Relaxed structures from a DFT study of these cases:
- H2 adsorbed on a full inhibitor layer of CF3COOH (bound by CF3COOH → C2O2F3* + ½ H2; 6.3 per nm²) on bare Ru(0001)
- the reaction C2F3O2* + H2 → CF3COOH + H* at a full inhibitor layer of CF3COOH (bound by CF3COOH → C2O2F3* + ½ H2; 6.3 per nm²) on bare Ru(0001)

They can include metastable forms and reference structures, such as a clean host or a free molecule. Learned potentials proposed many of the starting structures, and made any amorphous part.

A slab (C20F30H2O20Ru100), relaxed in r2SCAN+rVV10 with the first 50 atoms held:
172
Lattice="13.485 0 0 -6.7425 11.6784 0 0 0 27.5" pbc="T T F"
Ru 0 1.557 6
Ru 2.697 1.557 6
Ru 5.394 1.557 6
Ru 8.091 1.557 6
Ru 10.788 1.557 6
Ru -1.349 3.893 6
Ru 1.348 3.893 6
Ru 4.045 3.893 6
Ru 6.742 3.893 6
Ru 9.439 3.893 6
Ru -2.697 6.229 6
Ru 0 6.229 6
Ru 2.697 6.229 6
Ru 5.394 6.229 6
Ru 8.091 6.229 6
Ru -4.046 8.564 6
Ru -1.349 8.564 6
Ru 1.348 8.564 6
Ru 4.045 8.564 6
Ru 6.742 8.564 6
Ru -5.394 10.9 6
Ru -2.697 10.9 6
Ru 0 10.9 6
Ru 2.697 10.9 6
Ru 5.394 10.9 6
Ru 1.348 0.779 8.126
Ru 4.045 0.779 8.126
Ru 6.742 0.779 8.126
Ru 9.439 0.779 8.126
Ru 12.136 0.779 8.126
Ru 0 3.114 8.126
Ru 2.697 3.114 8.126
Ru 5.394 3.114 8.126
Ru 8.091 3.114 8.126
Ru 10.788 3.114 8.126
Ru -1.349 5.45 8.126
Ru 1.348 5.45 8.126
Ru 4.045 5.45 8.126
Ru 6.742 5.45 8.126
Ru 9.439 5.45 8.126
Ru -2.697 7.786 8.126
Ru 0 7.786 8.126
Ru 2.697 7.786 8.126
Ru 5.394 7.786 8.126
Ru 8.091 7.786 8.126
Ru -4.046 10.121 8.126
Ru -1.349 10.121 8.126
Ru 1.348 10.121 8.126
Ru 4.045 10.121 8.126
Ru 6.742 10.121 8.126
Ru 10.78 1.547 10.248
Ru 0 1.564 10.248
Ru 9.436 3.901 10.248
Ru 2.697 1.555 10.255
Ru 5.398 1.551 10.254
Ru 8.096 1.56 10.264
Ru -1.338 3.899 10.254
Ru 1.35 3.89 10.263
Ru 4.042 3.897 10.251
Ru 6.751 3.899 10.259
Ru -2.697 6.228 10.261
Ru -0.001 6.232 10.263
Ru 2.696 6.228 10.256
Ru 5.398 6.219 10.254
Ru 8.088 6.226 10.265
Ru -4.051 8.566 10.257
Ru -1.345 8.558 10.253
Ru 1.348 8.562 10.264
Ru 4.039 8.565 10.251
Ru 6.745 8.571 10.253
Ru -5.394 10.899 10.261
Ru -2.701 10.904 10.25
Ru 0.004 10.91 10.255
Ru 2.691 10.896 10.259
Ru 5.397 10.889 10.251
Ru 12.143 0.786 12.245
Ru 9.461 0.744 12.305
Ru 1.329 0.776 12.291
Ru 4.054 0.786 12.295
Ru 6.747 0.804 12.319
Ru 0.013 3.124 12.314
Ru 2.733 3.09 12.301
Ru 5.399 3.136 12.254
Ru 8.087 3.119 12.302
Ru 10.811 3.064 12.302
Ru 1.337 5.435 12.294
Ru 9.461 5.447 12.305
Ru -1.377 5.464 12.31
Ru 4.048 5.458 12.296
Ru 6.743 5.464 12.325
Ru -2.702 7.814 12.289
Ru 0.003 7.803 12.317
Ru 2.719 7.764 12.304
Ru 5.396 7.806 12.252
Ru 8.066 7.783 12.294
Ru -4.025 10.109 12.301
Ru -1.345 10.145 12.251
Ru 1.324 10.113 12.298
Ru 4.048 10.124 12.294
Ru 6.741 10.137 12.317
H 11.214 2.803 14.022
H 10.386 2.973 14.027
O 1.247 5.264 14.341
O 1.194 0.648 14.356
O 9.678 0.565 14.396
O 4.058 0.953 14.362
O 6.844 1.036 14.412
O 2.983 2.927 14.381
O 7.977 2.981 14.372
O 0.173 3.285 14.397
O 9.657 5.387 14.389
O -1.583 5.457 14.399
O 4.051 5.642 14.36
O 6.833 5.684 14.421
O 2.931 7.592 14.386
O 7.898 7.666 14.364
O -2.722 8.018 14.353
O 0.099 8.008 14.414
O -3.826 9.972 14.388
O 1.168 9.987 14.361
O 4.042 10.287 14.363
O 6.836 10.365 14.413
C 3.612 1.98 14.92
C 7.47 1.981 14.942
C 0.748 4.267 14.918
C -2.704 5.318 14.941
C 3.578 6.655 14.921
C 7.424 6.654 14.943
C -3.179 9.037 14.92
C 0.693 8.975 14.939
C -6.034 11.322 14.935
C 3.588 11.307 14.926
F 11.353 1.054 16.441
C 3.999 2.189 16.406
C 0.938 4.297 16.448
C -2.679 4.859 16.424
C 3.964 6.86 16.408
C -2.745 9.236 16.394
C 4.014 11.528 16.4
C 7.705 1.949 16.472
F 4.608 3.378 16.48
F -1.897 3.765 16.481
C 7.649 6.663 16.475
F 4.564 8.054 16.483
C 0.934 8.972 16.467
F -2.129 10.42 16.451
C -5.784 11.311 16.461
F 9.006 2.137 16.698
F 2.235 4.504 16.701
F 8.952 6.909 16.698
F -1.882 8.287 16.74
F 2.238 9.196 16.673
F -4.482 11.538 16.664
F 4.847 1.252 16.806
F 9.607 4.509 16.848
F 4.821 5.925 16.798
F 4.891 10.607 16.772
F 7.343 0.791 16.999
F 0.561 3.168 17.025
F 0.264 5.309 16.985
F 7.321 5.518 17.039
F 0.6 7.82 17.02
F 7.377 10.153 17.007
F 0.288 0.607 17.072
F 7.047 2.933 17.081
F 6.969 7.645 17.058
F 0.268 9.952 17.07
F 2.965 2.19 17.236
F -2.189 5.781 17.239
F 2.937 6.85 17.244
F -3.736 9.227 17.272
F 3.016 11.519 17.268

A slab (C20F30H2O20Ru100), relaxed in r2SCAN+rVV10 with the first 50 atoms held:
172
Lattice="13.485 0 0 -6.7425 11.6784 0 0 0 27.5" pbc="T T F"
Ru 0 1.557 6
Ru 2.697 1.557 6
Ru 5.394 1.557 6
Ru 8.091 1.557 6
Ru 10.788 1.557 6
Ru -1.349 3.893 6
Ru 1.348 3.893 6
Ru 4.045 3.893 6
Ru 6.742 3.893 6
Ru 9.439 3.893 6
Ru -2.697 6.229 6
Ru 0 6.229 6
Ru 2.697 6.229 6
Ru 5.394 6.229 6
Ru 8.091 6.229 6
Ru -4.046 8.564 6
Ru -1.349 8.564 6
Ru 1.348 8.564 6
Ru 4.045 8.564 6
Ru 6.742 8.564 6
Ru -5.394 10.9 6
Ru -2.697 10.9 6
Ru 0 10.9 6
Ru 2.697 10.9 6
Ru 5.394 10.9 6
Ru 1.348 0.779 8.126
Ru 4.045 0.779 8.126
Ru 6.742 0.779 8.126
Ru 9.439 0.779 8.126
Ru 12.136 0.779 8.126
Ru 0 3.114 8.126
Ru 2.697 3.114 8.126
Ru 5.394 3.114 8.126
Ru 8.091 3.114 8.126
Ru 10.788 3.114 8.126
Ru -1.349 5.45 8.126
Ru 1.348 5.45 8.126
Ru 4.045 5.45 8.126
Ru 6.742 5.45 8.126
Ru 9.439 5.45 8.126
Ru -2.697 7.786 8.126
Ru 0 7.786 8.126
Ru 2.697 7.786 8.126
Ru 5.394 7.786 8.126
Ru 8.091 7.786 8.126
Ru -4.046 10.121 8.126
Ru -1.349 10.121 8.126
Ru 1.348 10.121 8.126
Ru 4.045 10.121 8.126
Ru 6.742 10.121 8.126
Ru 5.398 1.544 10.248
Ru 4.032 3.899 10.243
Ru 9.442 3.894 10.248
Ru 5.394 10.893 10.248
Ru 0.003 1.559 10.251
Ru 2.701 1.557 10.261
Ru 8.089 1.558 10.267
Ru 10.784 1.559 10.253
Ru -1.344 3.893 10.259
Ru 1.346 3.89 10.262
Ru 6.761 3.9 10.251
Ru -2.697 6.234 10.256
Ru 0 6.228 10.261
Ru 2.692 6.229 10.257
Ru 5.396 6.215 10.252
Ru 8.088 6.228 10.259
Ru -4.051 8.566 10.258
Ru -1.346 8.558 10.253
Ru 1.349 8.564 10.265
Ru 4.038 8.565 10.252
Ru 6.744 8.57 10.251
Ru -5.394 10.898 10.262
Ru -2.702 10.903 10.254
Ru 0.005 10.909 10.258
Ru 2.696 10.899 10.262
Ru 1.327 0.769 12.294
Ru 4.053 0.781 12.305
Ru 6.75 0.795 12.325
Ru 9.474 0.759 12.309
Ru 12.133 0.807 12.252
Ru -0.008 3.111 12.316
Ru 2.719 3.085 12.31
Ru 5.412 3.147 12.27
Ru 8.115 3.102 12.309
Ru 10.805 3.085 12.266
Ru 1.331 5.43 12.297
Ru 9.46 5.438 12.292
Ru -1.381 5.456 12.303
Ru 4.031 5.464 12.291
Ru 6.758 5.471 12.313
Ru -2.702 7.809 12.289
Ru 0.002 7.802 12.314
Ru 2.717 7.764 12.307
Ru 5.394 7.8 12.251
Ru 8.066 7.782 12.294
Ru -4.024 10.104 12.304
Ru -1.345 10.144 12.254
Ru 1.33 10.112 12.301
Ru 4.05 10.123 12.299
Ru 6.738 10.133 12.314
H 5.57 2.995 14.035
H 5.331 3.786 13.952
O 1.221 5.24 14.343
O 1.162 0.624 14.358
O 9.743 0.589 14.4
O 4.012 0.923 14.377
O 6.913 0.985 14.416
O 2.885 2.867 14.402
O 8.104 2.899 14.381
O 0.131 3.268 14.391
O 9.639 5.306 14.364
O -1.604 5.386 14.388
O 4.023 5.634 14.359
O 6.836 5.672 14.413
O 2.917 7.587 14.396
O 7.906 7.649 14.368
O -2.733 7.981 14.353
O 0.088 8.007 14.406
O -3.819 9.945 14.391
O 1.178 9.975 14.367
O 4.045 10.278 14.368
O 6.832 10.327 14.408
C 3.526 1.93 14.94
C 7.563 1.916 14.948
C 0.712 4.244 14.915
C -2.726 5.231 14.923
C 3.555 6.646 14.929
C 7.426 6.639 14.943
C -3.182 9.003 14.921
C 0.692 8.965 14.938
C -6.052 11.29 14.933
C 3.614 11.307 14.933
C 3.911 2.138 16.43
C 0.895 4.269 16.445
C -2.715 4.779 16.405
C 3.95 6.829 16.417
C -2.753 9.19 16.399
C 4.002 11.496 16.422
F 11.329 1.019 16.522
C 7.703 1.907 16.487
F 4.525 3.328 16.5
F -1.943 3.684 16.48
C 7.644 6.636 16.475
F 4.557 8.018 16.506
C 0.932 8.938 16.466
F -2.128 10.369 16.464
C -5.797 11.273 16.458
F 2.19 4.477 16.706
F 8.949 6.865 16.701
F -1.899 8.233 16.745
F 2.236 9.144 16.677
F -4.491 11.49 16.656
F 4.763 1.204 16.828
F 8.975 2.091 16.821
F 9.562 4.449 16.82
F 4.807 5.884 16.785
F 4.872 10.566 16.795
F 7.283 0.766 17.01
F 6.995 2.911 17.01
F 0.515 3.138 17.016
F 0.217 5.278 16.981
F 7.301 5.491 17.031
F 0.587 7.78 16.998
F 7.36 10.116 17.002
F 0.285 0.572 17.073
F 6.972 7.621 17.061
F 0.272 9.914 17.083
F -2.228 5.709 17.215
F 2.883 2.146 17.264
F 2.93 6.809 17.261
F -3.748 9.185 17.272
F 2.973 11.454 17.255

A slab (C18F27HO18Ru100), relaxed in r2SCAN+rVV10 with the first 50 atoms held:
164
Lattice="13.485 0 0 -6.7425 11.6784 0 0 0 27.5" pbc="T T F"
Ru 0 1.557 6
Ru 2.697 1.557 6
Ru 5.394 1.557 6
Ru 8.091 1.557 6
Ru 10.788 1.557 6
Ru -1.349 3.893 6
Ru 1.348 3.893 6
Ru 4.045 3.893 6
Ru 6.742 3.893 6
Ru 9.439 3.893 6
Ru -2.697 6.229 6
Ru 0 6.229 6
Ru 2.697 6.229 6
Ru 5.394 6.229 6
Ru 8.091 6.229 6
Ru -4.046 8.564 6
Ru -1.349 8.564 6
Ru 1.348 8.564 6
Ru 4.045 8.564 6
Ru 6.742 8.564 6
Ru -5.394 10.9 6
Ru -2.697 10.9 6
Ru 0 10.9 6
Ru 2.697 10.9 6
Ru 5.394 10.9 6
Ru 1.348 0.779 8.126
Ru 4.045 0.779 8.126
Ru 6.742 0.779 8.126
Ru 9.439 0.779 8.126
Ru 12.136 0.779 8.126
Ru 0 3.114 8.126
Ru 2.697 3.114 8.126
Ru 5.394 3.114 8.126
Ru 8.091 3.114 8.126
Ru 10.788 3.114 8.126
Ru -1.349 5.45 8.126
Ru 1.348 5.45 8.126
Ru 4.045 5.45 8.126
Ru 6.742 5.45 8.126
Ru 9.439 5.45 8.126
Ru -2.697 7.786 8.126
Ru 0 7.786 8.126
Ru 2.697 7.786 8.126
Ru 5.394 7.786 8.126
Ru 8.091 7.786 8.126
Ru -4.046 10.121 8.126
Ru -1.349 10.121 8.126
Ru 1.348 10.121 8.126
Ru 4.045 10.121 8.126
Ru 6.742 10.121 8.126
Ru 5.396 1.558 10.248
Ru 8.085 1.566 10.245
Ru 10.788 1.561 10.248
Ru 4.044 3.898 10.249
Ru 6.746 3.897 10.248
Ru 9.432 3.901 10.226
Ru -2.7 10.897 10.241
Ru 0.007 10.906 10.241
Ru 5.388 10.883 10.249
Ru 0.003 1.558 10.259
Ru 2.696 1.56 10.26
Ru -1.344 3.896 10.26
Ru 1.356 3.892 10.275
Ru -2.693 6.234 10.267
Ru 0.007 6.223 10.264
Ru 2.698 6.228 10.265
Ru 5.393 6.223 10.257
Ru 8.092 6.227 10.263
Ru -4.047 8.558 10.266
Ru -1.348 8.553 10.252
Ru 1.351 8.566 10.263
Ru 4.04 8.578 10.265
Ru 6.748 8.566 10.257
Ru -5.395 10.903 10.258
Ru 2.698 10.898 10.265
Ru -1.338 10.147 12.245
Ru 1.336 0.763 12.308
Ru 4.068 0.769 12.273
Ru 6.735 0.811 12.273
Ru 9.411 0.796 12.279
Ru 12.114 0.815 12.269
Ru 0.026 3.121 12.33
Ru 2.765 3.084 12.326
Ru 5.445 3.115 12.261
Ru 8.088 3.106 12.272
Ru 10.794 3.071 12.276
Ru 1.353 5.433 12.319
Ru 6.751 5.447 12.309
Ru 9.467 5.418 12.3
Ru -1.37 5.453 12.313
Ru 4.06 5.47 12.314
Ru -2.695 7.816 12.325
Ru 0.006 7.791 12.301
Ru 2.72 7.783 12.308
Ru 5.397 7.818 12.26
Ru 8.07 7.765 12.313
Ru -4.029 10.11 12.285
Ru 1.316 10.114 12.307
Ru 6.738 10.136 12.302
Ru 4.034 10.172 12.36
H 11.755 2.12 13.476
O 9.328 0.742 14.322
O 4.209 0.867 14.331
O -3.898 10.008 14.338
O 1.178 0.581 14.382
O 3.222 2.885 14.415
O 0.315 3.247 14.402
O 9.67 5.192 14.378
O 1.325 5.254 14.391
O -1.574 5.364 14.398
O 6.858 5.566 14.383
O 4.096 5.751 14.388
O 7.896 7.563 14.406
O 2.917 7.67 14.381
O 0.067 7.936 14.369
O -2.747 8.079 14.441
O 1.072 9.952 14.386
O 6.761 10.325 14.361
O 3.896 10.595 14.491
C 3.879 1.934 14.906
C 0.882 4.216 14.946
C -2.685 5.128 14.925
C 7.423 6.53 14.946
C 3.562 6.742 14.934
C 0.565 8.936 14.93
C -3.312 9.076 14.943
C -6.202 11.32 14.918
C 3.221 11.539 14.959
C 4.442 2.098 16.344
F -1.749 3.595 16.423
C -2.637 4.598 16.379
C -6.475 11.477 16.426
C 9.853 0.104 16.486
F 12.815 0.753 16.548
F 5.437 1.233 16.545
F 4.927 3.331 16.491
C 1.119 4.141 16.472
C 7.565 6.458 16.483
C 3.765 6.92 16.457
C 0.508 8.975 16.471
C -3.313 9.281 16.476
F 2.422 4.32 16.721
F 4.299 8.128 16.672
F 8.564 0.109 16.84
F 10.337 1.32 16.766
F 9.671 4.115 16.757
F 8.854 6.624 16.811
F -0.305 9.974 16.84
F -2.835 10.498 16.755
F 4.577 5.995 16.948
F -4.57 9.232 16.926
F 0.765 2.966 16.969
F 7.156 5.293 16.959
F 0.05 7.839 16.972
F 1.716 9.218 16.973
F 6.544 10.362 16.969
F 1.355 0.192 17.081
F 0.441 5.106 17.094
F 2.603 6.853 17.102
F 6.869 7.441 17.055
F -2.589 8.37 17.106
F -2.25 5.545 17.228
F 3.767 10.882 17.2
F 3.501 1.881 17.26
